First-principles data

WC gives NiIrCu6 (space group P4/mmm) (-1% biaxial strain in the (001) plane) a DOS near E_F (about ±0.2 eV) of 0.764 states/eV per atom.
LDA gives TaZnAl2 (space group P4/mmm) a DOS near E_F (about ±0.2 eV) of 0.460 states/eV per atom and a Fermi-surface average of v_F of 5.813 10⁵ m/s.